Calculated properties

transition-state theory on HSE06-D3(BJ)//r²SCAN+rVV10 gives the reaction Y-O-H* + ZrCl4 → Y-O-ZrCl3* + HCl (next cycle's ligand exchange; following O-H* + YCp3 → O-Y(C5H5)2* + CpH and then O-Y(C5H5)2* + H2O → O-Y(C5H5)(OH)* + CpH and then O-Y(C5H5)(OH)* + H2O → O-Y(OH)2* + CpH; the grafted Y is bonded to three O and one OH of the surface) on hydroxylated α-cristobalite SiO2(101) (single silanols, 4.9 OH/nm²) (1.63 nm² supercell) (remark: r2SCAN+rVV10 missed its lab check on barriers; a surface group had already gained or lost an atom, unlike in the equation; the products lie above the transition state; the starting fragment isn't quite the equation's) a log10 of the rate constant of crossing the barrier in s⁻¹ (from the adsorbed state, 100 °C) of -2.7, a log10 of the rate constant of crossing the barrier in s⁻¹ (from the adsorbed state, 200 °C) of 0.5, a log10 of the rate constant of crossing the barrier in s⁻¹ (from the adsorbed state, 300 °C) of 2.6 and a log10 of the rate constant of crossing the barrier in s⁻¹ (from the adsorbed state, 400 °C) of 4.0.

r²SCAN + T-matrix gives a Fe dopant on an Al site (Fe_Al) in alpha-Al2O3 (No. 167) (q = +1, spin state 2S = 2) (remark: not checked against measurements; the defect's scattering is probably a little low; a charged defect's resonance can depend on the cell's size; leaves out scattering by the defect's spin or reorientation; the change in the bonds probably reaches beyond the atoms calculated) a lowest resonant phonon-scattering frequency (sharp or broad, from the scattering phase shifts) of 9.1 THz.

DFT-r2SCAN predicts that an O atom (bonded to 1 In and 3 Zn; 3.48 Å from the defect) at an O vacancy holding one H (charge -1; as H on metal; the missing O was bonded to 1 In, 1 Ga and 2 Zn; nearest metals Ga at 2.0 Å, Zn at 2.1 Å, Zn at 2.1 Å, In at 2.5 Å and Ga at 3.3 Å) in amorphous In-Ga-Zn oxide (In:Ga:Zn = 3:1:2) (remark: such values missed their lab check; a learned potential made the glass; it may ionize in a larger cell; metals trap two of the electrons, and in HSE06 such forms are almost never as stable as charge +1) has a quadrupole coupling C_Q of ¹⁷O of -2.40 MHz and a field-gradient asymmetry η of 0.80.

HISS predicts that a Si dangling bond (backed by two Si and one Ge, a centre of the Pb family) with P in place of the Si near the interface of SiO2 on Si0.5Ge0.5(001) strained to Si (0.9 Å into the Si0.5Ge0.5 from interface 1) (remark: one site in one model; shallow levels aren't counted) has a stable charge across the gap of Si0.5Ge0.5 of 0.00 e.